Computed values

With MS-B86bl, we obtain for CaPdNiP2 (I-4m2) a theoretical energy gap of 0.00 eV.
Calculations on Cl substituting for O (site 3 of 3) in Ru2O5 (C2/c) (1 in 20) with HSE yield a density of states N(E) averaged over approximately E_F ± 0.4 eV of 0.306 states/eV per atom.
With r²SCAN, we obtain for WCr2 (No. 194) a volume of 12.9 Å³ per atom.
Calculations on SrCo2GeN (No. 63) with GGA-PBEsol yield a lowest zone-center optical phonon frequency (negative if imaginary) of 126.4 1/cm.